Simulation summary

We ran LDA on NbTi in Cmmm, #65 (with the lattice vectors of NbAl) and found that its density of states within about 0.2 eV of the Fermi level is 1.628 states/eV per atom and its mean Fermi velocity is 3.701 10⁵ m/s.
When PtAu in R-3m (on the lattice of PtPd) is calculated with LDA, the density of states within about 0.2 eV of the Fermi level is 0.564 states/eV per atom and the mean Fermi velocity is 6.773 10⁵ m/s.
We ran r2SCAN on C49 ZrSi2 and found that its density of states within about 0.2 eV of the Fermi level is 0.222 states/eV per atom, its Drude plasma energy (mean over directions) is 3.752 eV and its resistivity times mean free path, ρλ (mean over directions) is 23.80 10⁻¹⁶ Ω m².
We ran HISS+SOC on Nb2SiSb3 in P-4m2, #115 and found that its density of states within about 0.2 eV of the Fermi level is 0.223 states/eV per atom.
We ran WC on WNi2 in Immm, #71 (-1% equibiaxial strain in (001)) and found that its density of states within about 0.2 eV of the Fermi level is 0.597 states/eV per atom and its mean Fermi velocity is 4.124 10⁵ m/s.
We ran r2SCAN+SOC on VMo3N4 in P-6m2, #187 (+3.6% [0001]/[1-100] shear strain) and found that its density of states within about 0.2 eV of the Fermi level is 0.348 states/eV per atom, its energy relative to the unstrained cell is 9.438 meV/atom and its shear stress is 8.751 GPa.
When Nb4InGeN2 in P-6m2 is calculated with HISS, the density of states within about 0.2 eV of the Fermi level is 0.361 states/eV per atom.
We ran PBEsol+D3(BJ) on Sn in Pm-3n and found that its density of states within about 0.2 eV of the Fermi level is 0.562 states/eV per atom.
When NbPt2 in Fd-3m, #227 (with the lattice vectors of NbCo2) is calculated with HSE06, the density of states within about 0.2 eV of the Fermi level is 0.716 states/eV per atom.
When TiAl2 in P6222, #180 (with the lattice vectors of TiSi2) is calculated with HSE06, the density of states within about 0.2 eV of the Fermi level is 0.782 states/eV per atom.
We ran LDA on LaCo2B2 in I4/mmm, #139 ((001) in-plane biaxial strain of -3%, no out-of-plane cell relaxation) and found that its density of states within about 0.2 eV of the Fermi level is 0.440 states/eV per atom, its energy relative to the unstrained cell is 32.32 meV/atom and its mean in-plane stress, positive in tension is -14.29 GPa.
We ran PBEsol on TiIrRhIn in I-4m2, #119 and found that its density of states within about 0.2 eV of the Fermi level is 0.302 states/eV per atom, its mean Fermi velocity is 6.305 10⁵ m/s, its shear modulus (Hill average) is 91.15 GPa, its Young's modulus (Hill average) is 239.7 GPa, its elastic constant C11 is 295.0 GPa and its elastic constant C12 is 167.7 GPa.